At the r2SCAN+rVV10 level, the ZnNiLa (10-10) surface (P-62m) (12.3 Å thin film) shows a N(E) within ~0.2 eV of E_F of 0.765 states/eV per atom.
At the DFT (PBEsol) level, Sr substituting for La in LaAlTe3 (I-4m2) (1 in 5) shows a calculated occupied-unoccupied gap of 0.000 eV and a calculated largest energy gap near the Fermi level of 0.223 eV.
According to DFT (PBE), the (010) surface of MgZn2O3 (Imm2) (19.6 Å film) has a mean nearest-neighbour (NN) spacing of 1.969 angstrom, a vertical distance between the film's topmost and bottommost nuclei of 17.89 angstrom and a minimum atomic pair distance r_min of 1.876 angstrom.
When bulk In0.5Ga0.5Sb (alloy, F-43m) is measured, the band gap is 0.43 eV. At the DFT (PBEsol) level, the ordered In0.5Ga0.5Sb (1 0 0) surface (Pmn21) (6.7 Å thin film) shows a calculated lowest direct band-gap energy E_dir of 0.942 eV.